Sc4NiPt2Cu (R-3m) by PBEsol → electronic density of states near the Fermi level (within about 0.2 eV) 0.646 states/eV per atom
Nb8Au (I4/mmm) by SevenNet-0 (machine-learned potential) → incompressibility 174 GPa